Calculated properties

amorphous InGaZnO4 (cooled at 3 K/ps), O atom (bonded to 2 In, 1 Ga and 1 Zn at 1.92 to 2.27 Å), defect-free, quenched sample 8
functional: r2SCAN
remark: such values missed their lab check; a learned potential made the glass
quadrupole coupling C_Q of ¹⁷O: 1.41 MHz
field-gradient asymmetry η: 0.28